r2SCAN, from the Fermi surface predicts that cubic PRhSr in P213 has a mean intraband plasma frequency of 2.43 eV.
Meep, on r2SCAN with the gap of HSE06 predicts that tetragonal Cs2O13V5 in I4mm has an extinction ratio of the wire grid at 248 nm of 6.3 dB and an optical transmission through the wire-grid polarizer (WGP) at 248 nm of 80 %.
Boltzmann equation in r2SCAN+rVV10 gives tetragonal In2SnTe in I-42d a wave-like tunneling fraction of the lattice thermal conductivity at room temperature from the Boltzmann transport equation with r2SCAN of 2.00 %, a ratio of largest to smallest principal lattice thermal conductivity at room temperature from the phonon Boltzmann equation at the r²SCAN level of 1.13, a lattice thermal conductivity along the least conductive direction at room temperature (BTE, r2SCAN) of 3.66 W/(m·K), a mean phonon Γ/ω at room temperature (r2SCAN BTE) of 2.00 % and a directionally averaged lattice thermal conductivity κ_L at room temperature from the r2SCAN phonon BTE of 3.97 W/(m·K).
r2SCAN, with independent particles predicts that Os in P63/mmc (gap: HSE06) has an absorber thickness for OD = 3 at λ = 193 nm of 35 nm, a n (film, λ = 193 nm) of 1.21 and a film k at 193 nm of 3.09.
r2SCAN with independent particles and HSE06's gap, at 589 nm predicts that orthorhombic CaO5Si2 in Pbam has a birefringence at 589 nm (if below the direct band gap) of 0.032 and a refractive index at 589 nm (for photon energies below the direct gap) of 1.77.
HSE06 gives tetragonal InLaO in P4/nmm a heat of formation of -2.18 eV atom⁻¹.
r2SCAN gives Cu2GaS3 in Cc a bulk modulus B_0 of 86 GPa.
r2SCAN predicts that tetragonal MgSn in P4/mmm has a net spin moment of 0.00 μB per atom.
linear response in r2SCAN predicts that rhombohedral InSb2Te4 in R-3m has an electron-phonon coupling constant λ (r2SCAN) of 1.28.
strained cells' levels (r2SCAN, without spin-orbit coupling) predicts that CuGaSeS in I212121 has a deformation potential constant for holes of 1.8 eV.
HSE06 predicts that orthorhombic GeKNaO3 in Pna21 has a calculated direct band gap of 5.01 eV and a calculated band gap including spin-orbit coupling of 5.01 eV.
r2SCAN gives rhombohedral N2ScTi in R-3m an average volume per atom of 10.3 Å^3/atom.